DFT-HSE06 gives Nb substitutional at the W site of freestanding single-layer 2H-WS2 (remark: a lower bound, as the guest's own compounds aren't counted; not checked against measurements) a ΔEf, neutral charge state, W-rich, Nb supplied by bcc Nb of -0.55 eV and a ΔEf, neutral charge state, S-rich, Nb supplied by bcc Nb of -3.29 eV.
r²SCAN+rVV10 predicts that La substitutional at the Mo site of freestanding single-layer 2H-MoS2 (remark: not checked against measurements) has a formation energy when neutral (from double-hcp La and bcc Mo) of 2.39 eV.
rev-vdW-DF2 predicts that I substitutional at the Se site of freestanding single-layer 2H-WSe2 (remark: a lower bound, as the guest's own compounds aren't counted; not checked against measurements) has a zero-charge defect formation energy, tungsten-rich growth conditions, solid I as reference phase of 1.62 eV and a zero-charge defect formation energy, selenium-rich growth conditions, solid I as reference phase of 2.36 eV.